Computed values

Formula, Space group, System, Functional, Remark, Result, measured
L12 InAg₃, -, "substitutional cadmium on the indium site (Cd_In), 1 of 8 replaced", PBEsol, -, unit-cell edge length a 4.134 Å; mean distance between the dopant and its 12 nearest neighbours 2.918 Å; volume change per atom -0.181 %, -
GaCo₃, P6₃/mmc, "(0001) facet, d_slab = 8.1 Å", r²SCAN, -, density of states within about 0.2 eV of the Fermi energy 0.828 states/eV per atom; spin polarisation in the vicinity of the Fermi level -56.50 %; largest atomic spin magnetic moment 1.811 μ_B, -
Co2Pd, Immm, "(100) surface, 5.2 Å film", vdW-DF, doubtful: it includes the strain energy of another functional's geometry, γ_surf 1.9 J/m^2, -
NbTa₃K₄S₁₂, R3m, -, MS2, -, cell volume per atom 23 Å³/atom, -
VCa₃CAs₂, P6̄m2, "neutral vacant arsenic site (Va_As), 28-atom simulation cell", r²SCAN, -, density of states within about 0.4 eV of the Fermi energy 0.491 states/eV per atom; spin polarisation in the vicinity of the Fermi level 32.74 %; total spin moment m_s of the cell 8.382 μ_B; largest atomic spin magnetic moment 1.802 μ_B, -
orthorhombic PtSi, -, "(010) facet, d_slab = 7.2 Å", PBEsol, -, WF 4.9 eV, PtSi (Pnma): work function = 5.4 eV (300 K)
InAlK₂Te₄, I4̄2m, -, PBEsol, -, formation energy -0.7 eV per atom, -
Ir2P, Fm-3m, "(111) surface, 16.1 Å film", PBE, -, mean distance to the closest neighbouring atom 2.403 Å; z_max − z_min of the slab's atomic positions 14.32 Å; shortest interatomic contact 2.389 Å, -